Computed values

According to SevenNet-l3i5 (machine-learned potential), CuNiP [P-62m] (remark: doubtful: it relaxed to a cell whose proportions differ from the given one's by over 8%) has a volume of 11.7 Å³ per atom.
At the PET-OMat-S (machine-learned potential) level, CdSnPbCl6 [P312] shows a formation energy of -1.23 eV per atom.
At the PBE level, a sheet of VPt2S6 shows a mean distance to the nearest neighbour of 2.398 Å, a height between the outermost atoms of 2.707 Å, a lattice constant a of 3.493 Å, a lattice constant b of 18.07 Å and a mean distance from the S site to its 3 nearest neighbours of 2.403 Å.
According to PET-MAD-S 1.6 (machine-learned potential), In$_{2}$CaSi$_{2}$ [No. 99] (under biaxial strain of -1% in the (001) plane) has a volume of 27.8 Å³ per atom.